## non-crystalline SiO$_{2}$, reaction Si-O + NH3 → Si-NH2 + H-O of one molecule with one Si-O bond, min. found across such bonds
PBE0-D3(BJ) on r²SCAN+rVV10 geometries results
remark: barely checked against measurements; a learned potential made the glass; probably about 0.2 eV too low, to judge by coupled cluster on molecules
transition-state energy relative to the gas-phase molecule and pristine glass: 0.24 eV

## a-Si$_{3}$N$_{4}$ with an areal density of 4.3 per nm² for NH$_{2}$ and 4.3 per nm² for NH, reaction N-H* + Hf(NMe2)4 → N-Hf(NMe2)3* + HNMe2 (Hf(NMe2)4 = tetrakis(dimethylamido)hafnium) at a full inhibitor layer of acetic acid (bound by AcOH + NH2* → C2H3O2* + NH3; 4.3 per nm²), 1.16 nm² of surface per supercell
ωB97M-V//r²SCAN+rVV10 results
remark: not checked against measurements; its edge-sharing tetrahedra may be unusually reactive; one patch of a glass that a learned potential made; the slab has a lower form
apparent activation energy relative to the separated reactants: 0.26 eV
surface reaction barrier starting from the adsorbed state: 1.24 eV
change in transition-state energy on inhibition, inhibited minus uninhibited, most favourable site on each surface: 1.25 eV
ΔE$_{r}$ for forming the adsorbed products from the non-interacting reactants: -0.37 eV
energy of the separated products relative to the separated reactants: -0.41 eV

## clean (110) surface of tungsten, reaction MoCl5 → MoCl4* + Cl* at a full inhibitor layer of tris(dimethylamino)(methyl)silane (bound by SiMe(NMe2)3 → SiC5H15N2* + C2H6N*; 1.3 per nm²), less one molecule per cell,, 1.48 nm² of surface per supercell
rev-vdW-DF2//r²SCAN+rVV10 results
remark: not checked against measurements
apparent activation energy relative to the separated reactants: -5.91 eV
surface reaction barrier starting from the adsorbed state: 0.48 eV
change in transition-state energy on inhibition, inhibited minus uninhibited, most favourable site on each surface: 0.23 eV

## clean (111) surface of copper, reaction Ta(NMe2)5 → C10H29N5Ta* + H* (by C-H scission; Ta(NMe2)5 = pentakis(dimethylamido)tantalum) at a full inhibitor layer of butanethiol (bound by BuSH → C4H9S* + ½ H2; 6.1 per nm²), less one molecule per cell,, 1.48 nm² of surface per supercell
optB88-vdW//r²SCAN+rVV10 results
remark: not checked against measurements; a surface atom is drawn up, over an unknown barrier; from a constrained structure, not a true saddle
apparent activation energy relative to the separated reactants: 2.33 eV
surface reaction barrier starting from the adsorbed state: 3.13 eV
change in transition-state energy on inhibition, inhibited minus uninhibited, most favourable site on each surface: 2.92 eV

## amorphous HfO2 with 6.7 OH per nm², reaction MoCl5 → MoCl4* + Cl* at a full inhibitor layer of bis(dimethylamino)dimethylsilane (bound by SiMe2(NMe2)2 + H* → SiC4H12N* + C2H7N; 1.7 per nm²), 1.19 nm² cell
r²SCAN+rVV10 results
remark: not checked against measurements; a higher saddle may lie on the way; an unconfirmed saddle; one patch of a glass that a learned potential made
apparent activation energy relative to the separated reactants: -0.48 eV
surface reaction barrier starting from the adsorbed state: 0.31 eV
change in transition-state energy on inhibition, inhibited minus uninhibited, most favourable site on each surface: 2.09 eV

## OH-terminated amorphous Al$_{2}$O$_{3}$ (7.2 OH nm⁻²), reaction [C4H4N]* + MoO2Cl2 → Cl* + [C4H4N]MoO2Cl at a full inhibitor layer of pyrrole (bound by pyrrole + OH* → C4H4N* + H2O; 2.7 per nm²), 1.11 nm² of surface per supercell
HSE06-D3(BJ)//r²SCAN+rVV10 results
remark: not checked against measurements; one patch of a glass that a learned potential made; the slab has a lower form
apparent activation energy relative to the separated reactants: 0.21 eV
surface reaction barrier starting from the adsorbed state: 1.25 eV
energy of the separated products relative to the separated reactants: 0.34 eV

## bare TiN(100), reaction [C6H6N]* + MoOCl4 → Cl* + [C6H6N]MoOCl3 at a full inhibitor layer of aniline (bound by aniline → C6H6N* + ½ H2; 4.5 per nm²), 1.78 nm² cell
rev-vdW-DF2//r²SCAN+rVV10 results
remark: not checked against measurements; an unconfirmed saddle; other bonds change too
apparent activation energy relative to the separated reactants: 0.04 eV

## borophosphosilicate glass with a 3:2:14 molar ratio of boron to phosphorus to silicon (model composition Si$_{28}$B$_{6}$P$_{4}$O$_{75}$), reaction B-O + HF → B-F + H-O of one molecule with one B-O bond, min. found across such bonds
PBE0-D3(BJ) on r²SCAN+rVV10 geometries results
remark: barely checked against measurements; the glass is a bond-switching model; probably about 0.2 eV too low, to judge by coupled cluster on molecules; the molecule may have easier ways to react; the attacked bond doesn't fully break
transition-state energy relative to the gas-phase molecule and pristine glass: 0.67 eV

## bare Ru(0001), reaction [C5H6O2]H* + Ru(EtCp)(NC4H4) → [C5H6O2]Ru(NC4H4)* + EtCpH (Ru(EtCp)(NC4H4) = (ethylcyclopentadienyl)(pyrrolyl)ruthenium) at a full inhibitor layer of acetylacetone (enol) (bound by Hacac → C5H7O2* + ½ H2; 2.5 per nm²), 1.57 nm² cell
r²SCAN+rVV10 results
remark: not checked against measurements; from a constrained structure, not a true saddle
apparent activation energy relative to the separated reactants: 3.09 eV
surface reaction barrier starting from the adsorbed state: 4.02 eV

## a-WO$_{3}$ surface (4.1 OH nm⁻²) representing the native oxide of tungsten, reaction O-[C5H13O2Si]* + Hf(NMe2)4 → O-Hf(NMe2)3* + [C5H13O2Si]NMe2 (Hf(NMe2)4 = tetrakis(dimethylamido)hafnium) at a full inhibitor layer of trimethoxy(propyl)silane (bound by Si(nPr)(OMe)3 + H* → SiC5H13O2* + CH4O; 2.0 per nm²), less one molecule per cell,, 1.46 nm² of surface per supercell
rev-vdW-DF2//r²SCAN+rVV10 results
remark: not checked against measurements; from a constrained structure, not a true saddle; one patch of a glass that a learned potential made
apparent activation energy relative to the separated reactants: 0.54 eV
surface reaction barrier starting from the adsorbed state: 1.55 eV

## organosilicate glass (SiCOH) with one methyl group to each Si (modelled as Si22C22O33H66), reaction Si-O + HF → Si-F + H-O of one molecule with one Si-O bond, at one 1.63 Å bond picked for a low transition state, with the attacked Si bonded to 3 O and 1 C, and the leaving O to 2 Si at an angle of 132° to the bond
r²SCAN on r²SCAN+rVV10 geometries results
remark: barely checked against measurements; the glass is a bond-switching model; probably about 0.2 eV too low, to judge by coupled cluster on molecules; the highest of 2 saddles; a higher saddle may lie on the way
transition-state energy relative to the gas-phase molecule and pristine glass: 0.68 eV
E$_{a}$ (from the molecule's lowest state next to the bond): 1.12 eV

## OH-terminated amorphous Ta$_{2}$O$_{5}$ (4.7 OH nm⁻²), reaction MoCl5 → MoCl4* + Cl* at a full inhibitor layer of acetylacetone (enol) (bound by Hacac + OH* → C5H7O2* + H2O; 3.1 per nm²), less one molecule per cell,, 1.27 nm² of surface per supercell
HSE06-D3(BJ)//r²SCAN+rVV10 results
remark: not checked against measurements; from a constrained structure, not a true saddle; one patch of a glass that a learned potential made; the reference layer relaxed to a lower form; the slab has a lower form
apparent activation energy relative to the separated reactants: -1.13 eV
surface reaction barrier starting from the adsorbed state: 0.43 eV